DFT results

Ga hopping along O-Al(for Si⁴⁺)-O at a rough Si(001)/SiO2 interface (around 19: Si-O-Si 142° and 132°) with charge -1 was studied in r2SCAN (VASP, relaxed), where its formation energy referenced to the atom in crystalline Si and the host in the same charge state equals 0.323 eV and its migration barrier equals 0.368 eV.

P hopping along Si²⁺-O-Si³⁺ at a Si(001)/SiO2 interface, model B (across 19: Si-O-Si 148°) at -1.2% strain was studied in PET-MAD (a learned potential), where its E_form vs. the atom in crystalline Si equals 4.53 eV and its hop reaction energy (E_FS − E_IS) equals 0.836 eV.

Within MP2 (Psi4), the insertion of Ga(PH₂) into the H₃C–SiH₃ bond is found to have an insertion TS energy relative to isolated reactants of 141.91 kJ/mol, an E(products) − E(reactants) of -55.83 kJ/mol and a singlet-triplet energy gap ΔE_ST of the attacker of 198.27 kJ/mol.

oxygen on the (111) face of lead subjected to -2.5% strain was studied in PET-MAD (a learned potential), where its adsorption energy E_ads of O at 1/4 monolayer equals -2.34 eV, its E_ads(O) from 1/4 to 1/2 ML equals -2.40 eV, its differential adsorption energy of oxygen on going from 1/2 to 1 monolayer equals -2.77 eV and its perpendicular O vibrational frequency at 1/4 ML equals 303 cm⁻¹.

Within PET-MAD (a learned potential), the Ru Σ7(0001) twist GB with C_i at site 2 is found to have a mean segregation energy ΔE_seg per point defect of -0.471 eV and an excess free volume of 0.226 angstrom.

Within r2SCAN (our DFT code), the S-doped Co Σ5(210) GB (interstitial site 1) is found to have a mean segregation energy ΔE_seg per point defect of -1.96 eV and a grain boundary energy (GBE) of -0.811 J m⁻².

the W Σ19(116) GB with B segregated interstitially to both site 1 and site 2 was studied in r2SCAN (our DFT code, relaxing), where its mean segregation energy ΔE_seg per point defect equals -3.44 eV, its grain boundary energy (GBE) equals -0.8 J m⁻², its excess free volume equals 0.486 angstrom and its specific GB resistivity γ equals 1.648 fΩ m².

Within RPA (VASP), an O adlayer on a monolayer Re film atop Pt on Pd(111) under an imposed strain of -2% is found to have an adsorption energy E_ads of O at 1/4 monolayer of -3.49 eV.

the Co Σ5(210) GB with interstitial C (site 1) and P substituting for Co at the small-volume site in the 2× supercell was studied in PET-OMATPES (a learned potential), where its mean segregation energy ΔE_seg per point defect equals -0.818 eV, its grain boundary energy (GBE) equals 0.562 J m⁻² and its excess free volume equals 0.646 angstrom.

a Σ5(210) grain boundary in Cu with C in hole 1 and C for its roomy atom, in a 2-fold cell was studied in PET-MAD (a learned potential), where its mean segregation energy ΔE_seg per point defect equals -0.77 eV, its grain boundary energy (GBE) equals 0.107 J m⁻² and its excess free volume equals 0.775 angstrom.

the Si(110)/SiO₂ interface (model C) with an atom of sulfur migrating along Si³⁺–O–Si⁴⁺ (bridge 32, bridging angle 155°) was studied in PET-MAD (a learned potential), where its hop reaction energy (E_FS − E_IS) equals -0.359 eV and its migration barrier equals 0.408 eV.

Within r2SCAN (our DFT code, on a learned potential's structure), a Σ13(320) grain boundary in Mo with O in hole 1 and its roomy atom taken out and S for its tight atom is found to have a specific GB resistivity γ of 1.148 fΩ m².

a Σ13(510) grain boundary in Mo with C in hole 1 was studied in PET-MAD (a learned potential), where its mean segregation energy ΔE_seg per point defect equals -2.19 eV, its grain boundary energy (GBE) equals 0.297 J m⁻² and its excess free volume equals 0.277 angstrom.

Within PET-MAD (a learned potential, unrelaxed), the C impurity occupying Si site 11 in the amorphous Ti₀.₅₀Si₀.₅₀ contact film on Si (sample 7, neighbouring atoms: 7 Ti and 2 Si) is found to have a dopant segregation energy referenced to the bulk of -0.646 eV.

sample 4 of Si₀.₅Ge₀.₅ contacted by amorphous Ti₀.₃₃(Si,Ge)0.67 with the Si atom at site 1 of plane 5 (adjacent to 1 Ge and 3 Si) replaced by As was studied in a tunnelling model on HSE06+SOC, where its log base 10 of the area-specific contact resistance in Ω cm² equals -9.49.

Within r2SCAN (CP2K, on a learned potential's structure), a Σ3(112) grain boundary in W with P for its roomy atom is found to have a specific GB resistivity γ of 1.621 fΩ m².

Rb hopping along O-Si⁴⁺-O in amorphous SiO2, model D (around 17: Si-O-Si 116° and 177°) was studied in PET-MAD (a learned potential), where its E_form vs. the atom in crystalline Si equals -8.27 eV and its hop reaction energy (E_FS − E_IS) equals 2.81 eV.

P for Si in the film (site 8, with 4 Ti and 5 Si as neighbours) at a contact of amorphous Ti0.50Si0.50 on Si, wide sample 4 was studied in r2SCAN, where its dopant-induced volume change ΔV equals 8.76 Å^3, its E_res after dopant removal equals 0.00091 eV and its magnitude of the residual volume change after removing the dopant equals 0.12 Å^3.

the copper Σ11(113) boundary hosting boron in interstitial void no. 1 was studied in PET-MAD (a learned potential), where its mean segregation energy ΔE_seg per point defect equals -0.84 eV, its grain boundary energy (GBE) equals -0.926 J m⁻² and its excess free volume equals 0.447 angstrom.

interfacial C in -2.5%-strained Si(110)/SiO₂ (hop path Si⁰→Si³⁺→O, model A, entry #62: r(Si–Si) = 2.34 Å, θ(Si–O–Si) = 150°) was studied in PET-MAD (a learned potential), where its hop reaction energy (E_FS − E_IS) equals 3.44 eV and its migration barrier equals 3.73 eV.

Within r2SCAN (our DFT code, relaxing), a Σ3(112) grain boundary in Mo with its roomy atom taken out, in a 2-fold cell is found to have a mean segregation energy ΔE_seg per point defect of -0.467 eV and an excess free volume of 0.486 angstrom.

O₂ on 1 ML Pt/Ir(111) with 3/8 ML coadsorbed oxygen (beside the pair) was studied in PET-MAD (a learned potential), where its activation barrier for dissociation of O₂ equals 0.00 eV and its energy of dissociative adsorption of O₂ equals -1.06 eV.

Sn for Si in plane 2 (site 1, with 3 Ge and 1 Si as neighbours) at a contact of amorphous Ti0.50(Si,Ge)0.50 on Si0.5Ge0.5, wide sample 1 was studied in a tunnelling model on HSE06+SOC, where its log base 10 of the area-specific contact resistance in Ω cm² equals -8.59.

Within PET-MAD (a learned potential), a Σ27(552) grain boundary in Mo with S in hole 1 and S for its tight atom is found to have a mean segregation energy ΔE_seg per point defect of -2.31 eV, a grain boundary energy (GBE) of -0.0473 J m⁻² and an excess free volume of 0.904 angstrom.

B for Si in plane 3 (site 2, with 4 Si as neighbours) at a contact of amorphous Ti0.50Si0.50 on Si, sample 10 was studied in a tunnelling model on HSE06 (our DFT code, unrelaxed), where its log base 10 of the area-specific contact resistance in Ω cm² equals -9.06.

Within the mean of r2SCAN and BEEF-vdW, oxygen on the (111) face of platinum subjected to +2.4% strain is found to have an adsorption energy E_ads of O at 1/4 monolayer of -1.30 eV, an E_ads(O) from 1/4 to 1/2 ML of -0.847 eV, a differential adsorption energy of oxygen on going from 1/2 to 1 monolayer of 0.186 eV, an adsorbate-induced work function change at 1/4 ML of 0.17 eV and a swap energy of the two topmost layers of the oxygen-covered surface of 0.00 eV/atom.

S_Ge at the a-Ti₀.₆₂(Si,Ge)0.38/Si₀.₅Ge₀.₅ interface (layer 3, site 3, neighbors: 1 Ti + 1 Ge + 2 Si, sample 3) was studied in PET-MAD (a learned potential, unrelaxed), where its dopant segregation energy referenced to the bulk equals -1.36 eV.

a Σ13(134) grain boundary in Mo with O in hole 2 and O in hole 3 and O for its roomy atom was studied in PET-MAD (a learned potential), where its mean segregation energy ΔE_seg per point defect equals -2.28 eV and its excess free volume equals 1.21 angstrom.

a single As hop via Si⁰-Si²⁺-O (Si(001)/SiO₂ interface, model A, entry no. 32, r(Si-Si) = 2.36 Å, θ(Si-O-Si) = 142°, strain ε = -1.2%) was studied in HSE06 (VASP, on relaxed structures), where its E_form vs. the atom in crystalline Si equals 2.95 eV and its hop reaction energy (E_FS − E_IS) equals 0.00830 eV.

oxygen on the (0001) face of beryllium subjected to -1.5% strain was studied in the mean of r2SCAN and BEEF-vdW (remark: the structure didn't stay intact), where its adsorption energy E_ads of O at 1/4 monolayer equals -3.83 eV, its E_ads(O) from 1/4 to 1/2 ML equals -3.45 eV, its differential adsorption energy of oxygen on going from 1/2 to 1 monolayer equals -0.792 eV, its adsorbate-induced work function change at 1/4 ML equals 0.36 eV and its swap energy of the two topmost layers of the oxygen-covered surface equals 0.00 eV/atom.

Within BEEF-vdW (VASP), O/W(110) (2 L O₂ at 450 K) is found to have a chemisorption energy of the last oxygen atoms added of -3.92 eV and an average E_ads of O of -3.96 eV.

substitutional Se on Ge site 3 (4 Ti, 2 Ge and 1 Si neighbors) in the amorphous Ti₀.₅₀(Si,Ge)0.50 contact film on Si₀.₅Ge₀.₅ (sample 4) was studied in r2SCAN (VASP, relaxed), where its dopant segregation energy referenced to the bulk equals -2.43 eV, its n-SBH change equals 0.0524 eV and its dopant-induced volume change ΔV equals 7.03 Å^3.